{"formula": "La-Ga-Sn compound La6GaSn2", "sg": "P-62m", "xc": "r2SCAN", "net magnetic moment [μB per atom]": 0.56}
{"formula": "NbBO4", "sg": "I4_1/amd", "xc": "r2SCAN", "distance to the next valence band [eV]": 0.39}
{"formula": "C18H14Br4N2O6", "sg": "P-1", "xc": "r²SCAN+rVV10 shifted to the HSE06 gap", "refractive index at 589 nm (at 50° from c)": 1.63, "refractive index at 589 nm (at 6° from b)": 2.00, "refractive index at 589 nm (at 45° from a)": 2.08}
{"formula": "Ti2PtAgAl2", "sg": "P-6m2", "xc": "r2SCAN", "mean spins with what they induce (Ti) [μB]": 0.91}
{"formula": "Y-Ta-Ga compound YTa2Ga2", "sg": "I4/mmm", "xc": "r2SCAN", "formation energy [eV per atom]": -0.38}
{"formula": "strontium indium uranium bromide SrInUBr6", "sg": "P-31c", "xc": "r²SCAN+U", "magnetisation [T]": 0.097}
{"formula": "Ag2SeF6", "sg": "C2/m", "xc": "r2SCAN", "r2SCAN gap without the coupling [eV]": 2.74}
{"formula": "Ag2CdGeS4", "sg": "I-42m", "xc": "r2SCAN", "mean electron effective mass [electron masses]": 0.17}
{"formula": "potassium rhodium telluride KRhTe2", "sg": "R-3m", "xc": "r²SCAN+rVV10 shifted to the HSE06 gap", "refractive index at 589 nm (across c)": 4.60, "refractive index at 589 nm (along c)": 2.83}
{"formula": "CaYCu4Si4", "sg": "P4/mmm", "xc": "r2SCAN", "wavelength (dip in reflectance) [nm]": 400, "reflectance (dip in reflectance) [%]": 42}
{"formula": "niobium molybdenum boride NbMoB2", "sg": "Pmc2_1", "xc": "r2SCAN", "interband ε2 (3 eV)": 15, "interband ε2 (5 eV)": 14}
{"formula": "Li-Ca-Al compound Li2Ca3Al", "sg": "P-3m1", "xc": "r2SCAN", "wavelength (dip in reflectance) [nm]": 560, "reflectance (dip in reflectance) [%]": 44}